Simulation summary

HSE06 run on BO3Sb [C2/c] finished: calculated lowest direct bandgap = 4.77 eV, calculated fundamental gap including spin–orbit effects = 4.73 eV
r2SCAN run on MgMn6Sn6 [P6/mmm] finished: density = 7.14 g cm⁻³, energy relative to competing phases = 25 meV/atom, cohesive energy (E_coh) = 3.18 eV atom⁻¹, electronic density of states at the Fermi level N(E_F) = 0.41 per eV per atom
r2SCAN run on HfO4Sn [P2/c], neutral v_Hf, under hafnium-rich conditions finished: formation enthalpy = 17.06 eV
r2SCAN, against HSE06's band edges run on fergusonite LuNbO4, Pb_Lu finished: donor ionization energy ΔE_D from the conduction band edge = 2.92 eV, E_A − E_V = 2.31 eV, deepest defect transition level, from the nearer of the VBM and CBM = 2.31 eV, defect emission peak energy = 2.10 eV, classical energy barrier to non-radiative capture at the defect = 1.52 eV
r2SCAN run on DyInPt [Pnma] (remark: 4f moments left out) finished: magnetic moment = 0.00 Bohr magnetons per atom
r2SCAN+U run on Cu16In7O32Zr [C2] finished: density = 6.97 g cm⁻³, energy relative to competing phases = 41 meV/atom, electronic density of states at the Fermi level N(E_F) = 0.13 per eV per atom
r2SCAN run on Tl2Sc3Te6 [C2/m] finished: modulus of elasticity in shear = 15 GPa, Young's modulus E = 39 GPa
r2SCAN+rVV10 run on Os3Pa [Pm-3m] finished: volume per atom = 16.5 A^3/atom
r2SCAN run on Cu4Si2Y [Cmmm], (041) surface finished: surface energy σ = 1.41 J/m2
derived from HSE06, and from the study of self-trapping (r2SCAN, with the carrier's self-interaction removed), with any spin-orbit correction run on GeO8Ti3 [P2/m] finished: calculated E_g (incl. any SOC shift) − STH level depth = 2.30 eV
r2SCAN run on Sr8Bi11TaO38 [P2] finished: magnetic moment = 0.00 Bohr magnetons per atom
r2SCAN+rVV10 run on half-Heusler PtSbY, (100) surface finished: surface energy σ = 1.41 J/m2